We ran HSEsol on triclinic CoTe₇Se₈O₃₂ in P1 (remark: the magnetic order is undecided) and found that its highest magnetic moment on any atom is 3.00 μ_B and its saturation magnetization is 0.08 T.
When Ni2VTe3 in P63/mmc is calculated with r²SCAN+rVV10, the highest magnetic moment on any atom is 2.32 μ_B, the saturation magnetization is 0.00 T, the modulus of the electron spin polarization P(EF) is 0.00 % and the energy by which FM order is favored over the best competing order is -4 meV per magnetic atom.